Q: What does HSE06 on r²SCAN geometries give for an O atom (bonded to 1 In, 1 Ga and 1 Zn; 2.46 Å from the defect) at an O vacancy holding one H (charge -1; as H on metal; the missing O was bonded to 2 In, 1 Ga and 1 Zn; nearest metals Zn at 1.6 Å, Ga at 2.2 Å, In at 2.4 Å, Ga at 3.1 Å and In at 3.3 Å) in InGaZnO4 with an amorphous structure (remark: such values missed their lab check; a learned potential made the glass; metals trap two of the electrons, and in HSE06 such forms are almost never as stable as charge +1)?
A: The ¹⁷O quadrupolar coupling constant C_Q is -3.98 MHz.